Computed values

1. Ba2Sr2Hf3ZrO12 (space group P4mm): MACE-MPA-0+D3(BJ) (machine-learned potential) highest zone-centre vibration of the computed cell 817.9 cm⁻¹